Simulation summary

Within LDA, polar orthorhombic (Pca21) HfO2 with Sn on 6.25% of the cation sites (clamped to the polar phase's (111) plane at 0% biaxial strain, in its own lowest orientation, one quasi-random Hf30Sn2O64 cell) (remark: not checked against measurements) is found to have a ΔE vs. polar Pca21 film of 0.0 meV per formula unit.
Within LDA, P42/nmc tetragonal HfO<sub>2</sub>, Er on 6.25% of cation sites, compensating O vacancies on 1.56% of O sites (clamped to the polar phase's (001) plane at -2% biaxial strain, in its own lowest orientation, one quasi-random Hf30Er2O63 cell) (remark: the same calculation in r2SCAN+rVV10 missed its lab check) is found to have a ΔE vs. polar Pca21 film of 17.1 meV per formula unit.
Within r2SCAN, antipolar orthorhombic (Pbca) HfO2 with In on 6.25% of the cation sites and compensating vacancies on 1.56% of the O sites (clamped to the polar phase's (001) plane at -2% biaxial strain, in its own lowest orientation, one quasi-random Hf30In2O63 cell) (remark: not checked against measurements) is found to have a ΔE vs. polar Pca21 film of -39.9 meV per formula unit.
Within LDA, orthorhombic Pbcn (No. 60) HfO<sub>2</sub> with an uncompensated O-vacancy fraction of 3.12% of the O sites (clamped to the polar phase's (001) plane at -2% biaxial strain, in its own lowest orientation, Hf32O62 cell) (remark: not checked against measurements) is found to have a ΔE vs. polar Pca21 film of 110.8 meV per formula unit.
tetragonal (P42/nmc) ZrO2 with Ga on 6.25% of the cation sites and compensating vacancies on 1.56% of the O sites (clamped to the polar phase's (111) plane at +2% biaxial strain, in its own lowest orientation, one quasi-random Zr30Ga2O63 cell) was studied in HSE06 on r2SCAN+rVV10 geometries (remark: the same calculation in r2SCAN+rVV10 missed its lab check; the tetragonal cell is distorted, and is tetragonal only on average), where its ΔE vs. polar Pca21 film equals 0.2 meV per formula unit.
polar Pca2₁ orthorhombic Hf<sub>0.5</sub>Zr<sub>0.5</sub>O<sub>2</sub> (clamped to the polar phase's (101) plane at -3% biaxial strain, in its own lowest orientation, one quasi-random Hf16Zr16O64 cell) was studied in LDA (remark: not checked against measurements), where its ΔE vs. polar Pca21 film equals 0.0 meV per formula unit.
Within r2SCAN+rVV10, P42/nmc tetragonal Hf<sub>0.5</sub>Zr<sub>0.5</sub>O<sub>2</sub>, Ba on 3.12% of cation sites, compensating O vacancies on 1.56% of O sites (clamped to the polar phase's (001) plane at +1% biaxial strain, in its own lowest orientation, one quasi-random Zr16Hf15BaO63 cell) (remark: this method missed its lab check; the tetragonal cell is distorted, and is tetragonal only on average) is found to have a ΔE vs. polar Pca21 film of 62.1 meV per formula unit.
monoclinic (P21/c) HfO2 with Gd on 6.25% of the cation sites and compensating vacancies on 1.56% of the O sites (clamped to the polar phase's (001) plane at +1% biaxial strain, in its own lowest orientation, one quasi-random Hf30Gd2O63 cell) was studied in HSE06 on r2SCAN+rVV10 geometries (remark: not checked against measurements), where its ΔE vs. polar Pca21 film equals -47.4 meV per formula unit.
La/Ta co-substituted ZrO<sub>2</sub> (monoclinic, P21/c) with cation fractions of 6.25% and 6.25%, respectively (clamped to the polar phase's (001) plane at 0% biaxial strain, in its own lowest orientation, one quasi-random Zr28La2Ta2O64 cell) was studied in LDA (remark: not checked against measurements), where its ΔE vs. polar Pca21 film equals -16.5 meV per formula unit.
Mg-substituted polar orthorhombic HfO<sub>2</sub> with Mg on 3.12% of cation sites and 1.56% of the O sites vacant to compensate it (clamped to the polar phase's (001) plane at +2% biaxial strain, in its own lowest orientation, one quasi-random Hf31MgO63 cell) was studied in r2SCAN (remark: not checked against measurements), where its ΔE vs. polar Pca21 film equals -15.3 meV per formula unit.
Within r2SCAN+rVV10, Y/Ta co-doped tetragonal HfO<sub>2</sub> (P42/nmc) with 6.25% Y and 6.25% Ta on the cation sites (clamped to the polar phase's (001) plane at 0% biaxial strain, in its own lowest orientation, one quasi-random Hf28Y2Ta2O64 cell) (remark: this method missed its lab check; the tetragonal cell is distorted, and is tetragonal only on average) is found to have a ΔE vs. polar Pca21 film of 60.6 meV per formula unit.
HfO<sub>2</sub>:Ti (Pca2₁, Ti on 12.5% of cation sites) (clamped to the polar phase's (001) plane at 0% biaxial strain, in its own lowest orientation, one quasi-random Hf28Ti4O64 cell) was studied in PBEsol (remark: not checked against measurements), where its ΔE vs. polar Pca21 film equals 0.0 meV per formula unit.
antipolar orthorhombic (Pbca) ZrO<sub>2</sub> doped with 3.12 cat.% Be, charge-compensated by oxygen vacancies on 1.56% of the O sites (clamped to the polar phase's (111) plane at 0% biaxial strain, in its own lowest orientation, one quasi-random Zr31BeO63 cell) was studied in r2SCAN (remark: not checked against measurements), where its ΔE vs. polar Pca21 film equals -3.9 meV per formula unit.
Within r2SCAN, orthorhombic antipolar ZrO<sub>2</sub> (space group No. 61, Pbca) containing uncompensated oxygen vacancies on 1.56% of the O sublattice (clamped to the polar phase's (111) plane at 0% biaxial strain, in its own lowest orientation, Zr32O63 cell) (remark: not checked against measurements) is found to have a ΔE vs. polar Pca21 film of -10.7 meV per formula unit.
antipolar orthorhombic (Pbca) Hf<sub>0.5</sub>Zr<sub>0.5</sub>O<sub>2</sub> doped with 6.25 cat.% Ba, charge-compensated by oxygen vacancies on 3.12% of the O sites (clamped to the polar phase's (001) plane at 0% biaxial strain, in its own lowest orientation, one quasi-random Hf15Zr15Ba2O62 cell) was studied in LDA (remark: not checked against measurements), where its ΔE vs. polar Pca21 film equals -22.8 meV per formula unit.
Within r2SCAN+rVV10, polar orthorhombic (Pca21) HfO2 with Ce on 12.5% of the cation sites (clamped to the polar phase's (111) plane at +2% biaxial strain, in its own lowest orientation, one quasi-random Hf28Ce4O64 cell) (remark: not checked against measurements) is found to have a ΔE vs. polar Pca21 film of 0.0 meV per formula unit.